Computed values

When the etch step (*Si)2SiF2 + H2O(g) → (*Si)SiF2(OH) + *SiH (H2O breaking the Si-Si back bond; once the site has reacted with 1 F2) on F-terminated Si(111) (one F per surface Si atom) (1.15 nm² supercell) is calculated with r²SCAN+rVV10 (remark: an adsorbed atom starts beneath the surface; other bonds change too), the Δμ_⊥ per cell (initial surface → adsorbed products, outward positive) is 0.26 e Å. When the etch step (*O)3HfF + H2O(g) → (*O)2HfF(OH)···*OH (H2O adding across the Hf-O back bond; Hf in place of the reacting Si atom) on α-cristobalite SiO2(101) with 4.9 single silanols per nm² (1.63 nm² cell) is calculated with r²SCAN+rVV10, the Δμ_⊥ per cell (initial surface → adsorbed products, outward positive) is 0.07 e Å. When the etch step F2(g) → F (on a further H) + F (on a further N), with the surface's N-H parted, which frees HF (the first reaction of F2 near the Si-N back bond of (*N)SiF3; once the site has reacted with 2 HF) on amorphous Si3N4 surface with 4.3 F/nm² and 4.3 NH/nm² (at a site with one Si that starts bonded to F at 1.57, F at 1.58, F at 1.58 and N at 1.67 Å, 1.16 nm² cell) is calculated with r²SCAN+rVV10 (remark: its edge-sharing tetrahedra may be unusually reactive; one patch of a glass that a learned potential made; one site of one small amorphous model; the surface is metastable, as it has a lower form), the Δμ_⊥ per cell (initial surface → adsorbed products, outward positive) is -0.35 e Å. When the etch step (*Ge)(*Si)Si(OH)2 + H2O(g) → (*Si)Si(OH)3 + *GeH (H2O breaking the Si-Ge back bond; once the site has reacted with 1 H2O) on dimerized Si0.5Ge0.5(100)-(2×1) with all dimer atoms singly capped by hydrogen (at the Si that starts bonded to O at 1.64, O at 1.65, Si at 2.36 and Ge at 2.40 Å, whose 2.40 Å bond breaks, 1.22 nm² cell) is calculated with r²SCAN+rVV10 (remark: one random arrangement of the alloy), the change in surface-normal dipole per cell at the TS vs. the pre-reaction surface (outward positive) is -0.05 e Å, the Hirshfeld charge on the reacting Ge atom at the transition state is -0.09 e, the Hirshfeld charge on the reacting Si atom at the transition state is 0.38 e, the Hirshfeld charge on the reacting O atom at the transition state is -0.12 e, the Hirshfeld charge on the reacting H atom at the transition state is 0.14 e and the Δμ_⊥ per cell (initial surface → adsorbed products, outward positive) is -0.12 e Å. We ran r²SCAN+rVV10 on the etch step (*Ge)2(*GeH)GeF + H2O(g) → (*Ge)2GeF(OH) + *GeH2 (H2O breaking the Ge-Ge dimer bond) on Ge(100)-2×1 with the dangling bond of every dimer atom saturated by one H (1.28 nm² supercell) and found that its change in surface-normal dipole per cell at the TS vs. the pre-reaction surface (outward positive) is 0.47 e Å, its Hirshfeld charge on the reacting O atom at the transition state is -0.17 e, its Hirshfeld charge on the reacting H atom at the transition state is 0.12 e and its Δμ_⊥ per cell (initial surface → adsorbed products, outward positive) is 0.19 e Å.